According to r2SCAN+rVV10, the reaction Si-O + HCl → Si-Cl + H-O of one molecule with one Si-O bond in densified amorphous SiO2 (at one 1.65 Å bond picked for a low product, with the attacked Si bonded to 4 O, and the leaving O to 2 Si at an angle of 123° to the bond, at the transition state) (remark: the glass is a bond-switching model) has a net atomic charge on the attacked Si (Bader) of 3.22 e, a Bader charge on the leaving O atom of -1.57 e, an AIM charge on the chlorine atom from the reactant molecule of -0.52 e and a QTAIM charge of the transferred H atom of 0.50 e.
At the r2SCAN+rVV10 level, the reaction Si-O + H2S → Si-SH + H-O of one molecule with one Si-O bond in FSG dielectric (SiOF) with [F] = 7 at.% (Si$_{36}$F$_8$O$_{68}$) (at one 1.59 Å bond picked as typical, with the attacked Si bonded to 1 F and 3 O, and the leaving O to 2 Si at an angle of 153° to the bond, with the molecule beside it, before it reacts) (remark: the glass is a bond-switching model) shows a net atomic charge on the attacked Si (Bader) of 3.28 e, a Bader charge on the leaving O atom of -1.64 e, an AIM charge on the sulfur atom from the reactant molecule of 0.12 e and a QTAIM charge of the transferred H atom of -0.04 e.
At the r2SCAN+rVV10 level, the reaction Si-C + HBr → Si-Br + H-C of one molecule with one Si-C bond in Si$_{42}$C$_{10}$O$_{64}$ model of amorphous silicon oxycarbide containing 9 at.% carbon and no hydrogen (at one 1.88 Å bond picked for a low transition state, with the attacked Si bonded to 2 O and 2 C, and the leaving C to 4 Si at angles of 87°, 109° and 139° to the bond, in the product) (remark: the glass is a bond-switching model) shows a net atomic charge on the attacked Si (Bader) of 2.89 e, a Bader charge on the leaving C atom of -2.16 e, an AIM charge on the bromine atom from the reactant molecule of -0.61 e and a QTAIM charge of the transferred H atom of 0.02 e.
At the r2SCAN+rVV10 level, the reaction Si-O + H2 → Si-H + H-O of one molecule with one Si-O bond in La$_2$Si$_2$O$_7$ (amorphous) (reactant state with adjacent molecule, typical Si–O bond 1.61 Å, attacked Si with 4 O, leaving O bonded to 1 Si and 2 La, angles to the bond 95° and 139°) (remark: a learned potential made the glass) shows a net atomic charge on the attacked Si (Bader) of 3.21 e, a Bader charge on the leaving O atom of -1.54 e, a Bader charge of the molecule's attacking hydrogen of 0.05 e and a QTAIM charge of the transferred H atom of -0.06 e.
At the r2SCAN+rVV10 level, the reaction Si-CH3 + HBr → Si-Br + CH4 of one molecule with one Si-CH3 bond in porous OSG (SiCOH) with CH3/Si = 2/3 (Si$_{27}$C$_{18}$O$_{45}$H$_{54}$ cell) (post-reaction structure, single representative site, starting from Si-C length 1.84 Å, attacked Si coordination 3 O + 1 C, leaving C coordination 3 H + 1 Si, angles at C of 110, 111 and 111 deg to the bond) (remark: the glass is a bond-switching model) shows a net atomic charge on the attacked Si (Bader) of 3.15 e and an AIM charge on the bromine atom from the reactant molecule of -0.71 e.
According to r2SCAN+rVV10, the reaction Si-O + HCl → Si-Cl + H-O of one molecule with one Si-O bond in a-SiOCN containing 11 at.% H (Si$_{40}$O$_{40}$N$_{18}$C$_{10}$H$_{14}$ cell) (transition state of attack on Si bonded to 3 O and 1 N at one representative 1.62 Å bond, displacing O bonded to 2 Si at 120° to that bond) (remark: the glass is a bond-switching model; the attacked bond doesn't fully break; a higher saddle may lie on the way) has a net atomic charge on the attacked Si (Bader) of 3.18 e, a Bader charge on the leaving O atom of -1.54 e, an AIM charge on the chlorine atom from the reactant molecule of -0.74 e and a QTAIM charge of the transferred H atom of 0.69 e.